## elementary step C$_{2}$H$_{6}$* → C$_{2}$H$_{5}$* + H* at the N/Ti-terminated (100) surface of TiN
RPBE//rev-vdW-DF2 results
remark: the reactant is unbound in this method, so this means little
forward barrier E$_{a}$,fwd, referenced to the adsorbed reactant: 1.72 eV

## elementary step CH$_{3}$CH(CH$_{3}$)NC(CH$_{3}$)NC(CH)CH$_{3}$* → CH$_{3}$CH(CH$_{3}$)NCCH$_{3}$* + CH$_{3}$C(CH)N* on NiAl(110) with mixed Al/Ni termination
optB88-vdW//rev-vdW-DF2 results
remark: the same calculation in rev-vdW-DF2 missed its lab check
forward barrier E$_{a}$,fwd, referenced to the adsorbed reactant: 1.04 eV

## the reaction Ru(C2H5)Cp(CO)2* → Ru(CH3CH)Cp(CO)2* + H* on Ru(0001) precovered with 10.1 H per nm², 1.59 nm² cell
rev-vdW-DF2 results
remark: this method missed its lab check on clean surfaces' barriers; the search may have missed a lower arrangement of the layer; further bonds break past the saddle
forward barrier E$_{a}$,fwd, referenced to the adsorbed reactant: 0.37 eV
transition-state energy referenced to the vapour-phase reactant: -2.09 eV
E$_{TS}$(covered) − E$_{TS}$(clean), both relative to the gas phase: 0.44 eV

## dissociation of adsorbed N$_{2}$H$_{4}$ into adsorbed NH$_{2}$NH and H on O-precovered Mo(110) (10.7 O atoms per nm²), surface cell area 1.12 nm²
rev-vdW-DF2 results
remark: this method missed its lab check on clean surfaces' barriers; the layer has a lower arrangement that the search missed; the barrier may be too high, as the path starts above the reactants' lowest state
forward barrier E$_{a}$,fwd, referenced to the adsorbed reactant: 1.03 eV
E$_{TS}$(covered) − E$_{TS}$(clean), both relative to the gas phase: 0.22 eV

## scission of C$_{2}$H$_{5}$* into C$_{2}$H$_{4}$* and H* on the (011) face of IrSi terminated by Si (axes b < a < c)
rev-vdW-DF2 results
remark: this method missed its lab check
forward barrier E$_{a}$,fwd, referenced to the adsorbed reactant: 1.30 eV

## H-transfer step from adsorbed SiH$_{4}$ to the Cu(111) surface, SiH$_{4}$* → SiH$_{3}$* + H*
rev-vdW-DF2 results
remark: this method missed its lab check
forward barrier E$_{a}$,fwd, referenced to the adsorbed reactant: 0.03 eV
transition-state energy referenced to the vapour-phase reactant: -0.25 eV

## the reaction IrO* → Ir* + O* on Ir(111) precovered with 7.8 O per nm², 1.03 nm² cell
RPBE//rev-vdW-DF2 results
forward barrier E$_{a}$,fwd, referenced to the adsorbed reactant: 2.74 eV
E$_{TS}$(covered) − E$_{TS}$(clean), both relative to the gas phase: 2.01 eV

## the reaction Mo(N(CH3)2)3(NH)* → Mo(N(CH3)2)3N* + H* on Mo/N-terminated β-Mo2N(001)
rev-vdW-DF2 results
remark: this method missed its lab check
forward barrier E$_{a}$,fwd, referenced to the adsorbed reactant: 0.96 eV

## the reaction SiF4* → SiF3* + F* on Si-terminated tetragonal MoSi2(112)
optB88-vdW//rev-vdW-DF2 results
remark: the same calculation in rev-vdW-DF2 missed its lab check; DFT didn't follow the whole path
forward barrier E$_{a}$,fwd, referenced to the adsorbed reactant: 0.80 eV
transition-state energy referenced to the vapour-phase reactant: 0.51 eV

## splitting of surface-bound Ta(NH$_{3}$)I$_{4}$ into surface-bound TaI$_{4}$ and NH$_{3}$ on the nitrogen-terminated (10$\bar{1}$1) face of the epsilon phase of TaN
r2SCAN+rVV10//rev-vdW-DF2 results
remark: the same calculation in rev-vdW-DF2 missed its lab check
forward barrier E$_{a}$,fwd, referenced to the adsorbed reactant: 0.56 eV

## reaction Pt(CH3)3(Cp)* → Pt(cyclo[CCHCHCHCH])(CH3)3* + H* on Si-terminated PtSi(011) (axes b < a < c)
RPBE//rev-vdW-DF2 results
remark: the reactant is unbound in this method, so this means little
forward barrier E$_{a}$,fwd, referenced to the adsorbed reactant: 0.96 eV

## C$_{2}$H$_{2}$(ads) → 2 CH(ads) on Mo$_{3}$Si(110) with Si termination
RPBE//rev-vdW-DF2 results
forward barrier E$_{a}$,fwd, referenced to the adsorbed reactant: 1.04 eV
transition-state energy referenced to the vapour-phase reactant: -0.61 eV

## reaction Ti(CH3CH(CH3)O)4* → Ti(CH3CH(CH3)O)3(CH3C(CH3)O)* + H* on Al-terminated γ-TiAl(110)
optB88-vdW//rev-vdW-DF2 results
remark: the same calculation in rev-vdW-DF2 missed its lab check
forward barrier E$_{a}$,fwd, referenced to the adsorbed reactant: 1.70 eV
transition-state energy referenced to the vapour-phase reactant: -1.87 eV

## SiH$_{2}$N(CH$_{3}$)$_{2}$(ads) → SiHN(CH$_{3}$)$_{2}$(ads) + H(ads) on Si-terminated tetragonal WSi$_{2}$(112)
RPBE//rev-vdW-DF2 results
forward barrier E$_{a}$,fwd, referenced to the adsorbed reactant: 0.53 eV

## dissociation of SiCl$_{3}$I* into SiCl$_{3}$* and I* on the Si-terminated TiSi(210) surface (lattice parameters b < c < a)
optB88-vdW//rev-vdW-DF2 results
remark: the same calculation in rev-vdW-DF2 missed its lab check
forward barrier E$_{a}$,fwd, referenced to the adsorbed reactant: 0.19 eV
transition-state energy referenced to the vapour-phase reactant: -0.75 eV

## the reaction Cu(dmap)2* → Cu(dmap)* + dmap* on Al-terminated θ-CuAl2(001) precovered with 15.9 Al per nm², 1.83 nm² cell, dmap: 1-dimethylamino-2-propoxide
rev-vdW-DF2 results
remark: this method missed its lab check on clean surfaces' barriers; an adsorbed state may be short-lived; the surface itself rearranges
forward barrier E$_{a}$,fwd, referenced to the adsorbed reactant: 0.04 eV

## the reaction SiH2OC(CH3)(CHC(CH3)(O))* → SiHOC(CH3)(CHC(CH3)(O))* + H* on Rh(211)
rev-vdW-DF2 results
remark: this method missed its lab check
forward barrier E$_{a}$,fwd, referenced to the adsorbed reactant: 0.01 eV

## reaction Rh(acac)3* → Rh(CH3C(O)CC(CH3)O)(acac)2* + H* on Al/Rh-terminated RhAl(110), acac: acetylacetonate
r2SCAN+rVV10//rev-vdW-DF2 results
remark: the same calculation in rev-vdW-DF2 missed its lab check
forward barrier E$_{a}$,fwd, referenced to the adsorbed reactant: 0.89 eV
transition-state energy referenced to the vapour-phase reactant: -0.49 eV

## breakdown of CHCOH already adsorbed on nickel (111) into COH* and CH*
optB88-vdW//rev-vdW-DF2 results
remark: the same calculation in rev-vdW-DF2 missed its lab check
forward barrier E$_{a}$,fwd, referenced to the adsorbed reactant: 0.96 eV
transition-state energy referenced to the vapour-phase reactant: -2.17 eV

## the reaction Co(CO)(NO)* → Co(CO)* + NO* on Al/Co-terminated CoAl(110)
optB88-vdW//rev-vdW-DF2 results
remark: the same calculation in rev-vdW-DF2 missed its lab check; the saddle has no imaginary mode on a rigid slab
forward barrier E$_{a}$,fwd, referenced to the adsorbed reactant: 0.52 eV

## the reaction AlBr2Cl* → AlBrCl* + Br* on Al-terminated Al3Ti(110)
r2SCAN+rVV10//rev-vdW-DF2 results
remark: the same calculation in rev-vdW-DF2 missed its lab check
forward barrier E$_{a}$,fwd, referenced to the adsorbed reactant: 0.15 eV
transition-state energy referenced to the vapour-phase reactant: -2.08 eV

## reaction Ni(tmeda)* → Ni* + tmeda* on Si-terminated NiSi2(111), tmeda: tetramethylethylenediamine
RPBE//rev-vdW-DF2 results
forward barrier E$_{a}$,fwd, referenced to the adsorbed reactant: 0.36 eV

## elementary step Hf(NH)Br$_{2}$* → HfNBr$_{2}$* + H* at the Hf/N-terminated (100) surface of HfN
RPBE//rev-vdW-DF2 results
remark: the program warned about an electronic state; the barrier may be too low, as DFT didn't follow the whole path
forward barrier E$_{a}$,fwd, referenced to the adsorbed reactant: 1.03 eV

## reaction Ti(CH3CH(CH3)O)4* → Ti(CH3CH(CH3)O)3* + CH3CH(CH3)O* on Si-terminated C49-TiSi2(021) (axes a < c < b)
RPBE//rev-vdW-DF2 results
remark: the reactant is unbound in this method, so this means little
forward barrier E$_{a}$,fwd, referenced to the adsorbed reactant: 0.23 eV

## fragmentation of adsorbed SiCl$_{2}$N(CH$_{3}$)$_{2}$ into N(CH$_{3}$)$_{2}$ and SiCl$_{2}$ adspecies on Si-terminated CoSi$_{2}$(111)
optB88-vdW//rev-vdW-DF2 results
remark: the same calculation in rev-vdW-DF2 missed its lab check
forward barrier E$_{a}$,fwd, referenced to the adsorbed reactant: 0.75 eV

## the reaction CH3CHCH* → CH3CCH* + H* on Ni-terminated δ-Ni2Si(100) (axes b < a < c)
rev-vdW-DF2 results
remark: this method missed its lab check
forward barrier E$_{a}$,fwd, referenced to the adsorbed reactant: 1.05 eV

## surface reaction cyclo[CH(SiI$_{2}$)CHCHCHCH](ads) → cyclo[CH(SiI)CHCHCHCH](ads) + I(ads) on MnP-type RhSi(011) (Si termination, b < a < c setting)
optB88-vdW//rev-vdW-DF2 results
remark: the same calculation in rev-vdW-DF2 missed its lab check
forward barrier E$_{a}$,fwd, referenced to the adsorbed reactant: 0.18 eV

## loss of one H atom from adsorbed RuH$_{2}$(PF$_{3}$)$_{3}$ to the surface, forming RuH(PF$_{3}$)$_{3}$* and H*, on Al-terminated RuAl(100)
rev-vdW-DF2 results
remark: this method missed its lab check
forward barrier E$_{a}$,fwd, referenced to the adsorbed reactant: 0.17 eV